Formula, System, Theory, Remark, log10 of the prefactor of the reaction from the adsorbed state in s⁻¹ at 250 °C, "log10 of the surface reaction rate constant relative to the adsorbed state, k in s⁻¹, T = 250 °C"
methylated a-SiO2 (SiOCH model) with 2.8 Si-CH3 and 1.4 OH per nm², "reaction Mo(C6H6)2 → Mo(C6H6)* + C6H6, cell footprint 1.45 nm², gas pressure set to 10 Pa", transition-state theory on r2SCAN+rVV10, "this method missed its lab check on sticking probabilities; a lower path may exist; an upper limit; from a constrained structure, not a true saddle; one patch of a glass that a learned potential made; the slab may have a lower form; with estimated vibrations", 12.1, -1.4
amorphous HfO2 with 6.7 OH/nm², "reaction O-H* + Hf(MeCp)2Me2 → O-Hf(MeCp)Me2* + MeCpH (Hf(MeCp)2Me2 = dimethylbis(methylcyclopentadienyl)hafnium) at a full inhibitor layer of aniline (bound by aniline + OH* → C6H6N* + H2O; 4.2 per nm²), cell footprint 1.19 nm², gas pressure set to 10 Pa", transition-state theory on r2SCAN+rVV10, "not checked against measurements; crowded by its periodic images; from a constrained structure, not a true saddle; one patch of a glass that a learned potential made; with estimated vibrations", 11.9, -50.9
β-Si3N4(0001) surface terminated with 6.0 OH nm⁻² and 6.0 NH nm⁻², "reaction O-H* + HfCp(NMe2)3 → O-Hf(NMe2)3* + CpH (HfCp(NMe2)3 = (cyclopentadienyl)tris(dimethylamido)hafnium), cell footprint 1.50 nm², gas pressure set to 10 Pa", transition-state theory on r2SCAN+rVV10, "this method missed its lab check on sticking probabilities; an approximate top, which may be no true saddle; the slab has a lower form; with estimated vibrations", 11.0, 1.7
amorphous Al2O3 with 7.2 OH/nm², "reaction SiH2Cl2 → SiH2Cl* + Cl*, cell footprint 1.11 nm², gas pressure set to 10 Pa", transition-state theory on r2SCAN+rVV10, this method missed its lab check on sticking probabilities; includes a surface proton's move; one patch of a glass that a learned potential made; other bonds change too; the slab has a lower form; with estimated vibrations, 12.7, 7.9
bare TiN(100), "reaction [CH3O]* + Ru(EtCp)2 → EtCp* + [CH3O]Ru(EtCp)* (Ru(EtCp)2 = bis(ethylcyclopentadienyl)ruthenium) at a full inhibitor layer of trimethoxy(phenyl)silane (bound by SiPh(OMe)3 → SiC8H11O2* + CH3O*; 1.1 per nm²), less one molecule per cell,, 1.78 nm² cell, gas at 10 Pa", transition-state theory on r2SCAN+rVV10, not checked against measurements; an unconfirmed saddle; its electronic state is in doubt; with estimated vibrations, 13.5, -12.2
clean Ru(0001) surface, "reaction Hf(NEtMe)4 → Hf(NEtMe)3* + NEtMe* (Hf(NEtMe)4 = tetrakis(ethylmethylamido)hafnium) at a full inhibitor layer of butanethiol (bound by BuSH → C4H9S* + ½ H2; 5.7 per nm²), cell footprint 1.57 nm², gas pressure set to 10 Pa", transition-state theory on r2SCAN+rVV10, "not checked against measurements; a surface atom is drawn up, over an unknown barrier; from a constrained structure, not a true saddle; the top may be a constrained point on the way into the layer; with estimated vibrations", 9.7, -64.2
clean Mo(110) surface, "reaction [C2H5O]* + Ru(tmm)(CO)3 → [C2H5O]Ru(tmm)(CO)2* + CO (Ru(tmm)(CO)3 = tricarbonyl(trimethylenemethane)ruthenium) at a full inhibitor layer of ethanol (bound by EtOH → C2H5O* + ½ H2; 5.9 per nm²), cell footprint 1.54 nm², gas pressure set to 10 Pa", transition-state theory on r2SCAN+rVV10, "not checked against measurements; from a constrained structure, not a true saddle; with estimated vibrations", 10.6, -14.5
Ru(0001) surface covered by disordered RuO2 with 3.8 OH/nm² (Ru native-oxide model), "reaction [C2H3O2]* + Ru(tmm)(CO)3 → [C2H3O2]Ru(tmm)(CO)2* + CO (Ru(tmm)(CO)3 = tricarbonyl(trimethylenemethane)ruthenium) at a full inhibitor layer of acetic acid (bound by AcOH + OH* → C2H3O2* + H2O; 3.8 per nm²), cell footprint 1.57 nm², gas pressure set to 10 Pa", transition-state theory on r2SCAN+rVV10, not checked against measurements; an unconfirmed saddle; one patch of a glass that a learned potential made; with estimated vibrations, 12.4, -6.1
bare W(110), "reaction Hf(NEtMe)4 → Hf(NEtMe)3* + NEtMe* (Hf(NEtMe)4 = tetrakis(ethylmethylamido)hafnium) at a full inhibitor layer of acetic acid (bound by AcOH → C2H3O2* + ½ H2; 7.4 per nm²), less one molecule per cell,, 1.48 nm² cell, gas at 10 Pa", transition-state theory on r2SCAN+rVV10, "not checked against measurements; from a constrained structure, not a true saddle; the inhibitors move aside, over an unknown barrier; with estimated vibrations", 9.6, -35.7
"native oxide of molybdenum, modeled as amorphous MoO3 with 4.1 OH per nm²", "reaction EtOH → OEt* + H* (by O-H scission; EtOH = ethanol), cell footprint 1.46 nm², gas pressure set to 10 Pa", transition-state theory on r2SCAN+rVV10, this method missed its lab check on sticking probabilities; a lower path may exist; one patch of a glass that a learned potential made; with estimated vibrations, 12.6, 1.7
clean Cu(111) surface, "reaction Ta(NMe2)5 → C10H29N5Ta* + H* (by C-H scission; Ta(NMe2)5 = pentakis(dimethylamido)tantalum) at a full inhibitor layer of butanethiol (bound by BuSH → C4H9S* + ½ H2; 6.1 per nm²), cell footprint 1.48 nm², gas pressure set to 10 Pa", transition-state theory on r2SCAN+rVV10, "not checked against measurements; a surface atom is drawn up, over an unknown barrier; from a constrained structure, not a true saddle; with estimated vibrations", 14.1, -36.5
pristine C54-TiSi2(001), "reaction Hf(NMe2)4 → Hf(NMe2)3* + NMe2* (Hf(NMe2)4 = tetrakis(dimethylamido)hafnium) at a full inhibitor layer of pyridine (bound by pyridine → C5H4N* + H*; 3.8 per nm²), less one molecule per cell,, cell footprint 1.57 nm², gas pressure set to 10 Pa", transition-state theory on r2SCAN+rVV10, "not checked against measurements; an unconfirmed saddle; the inhibitors move aside, over an unknown barrier; the slab has a lower form; with estimated vibrations", 8.1, -19.9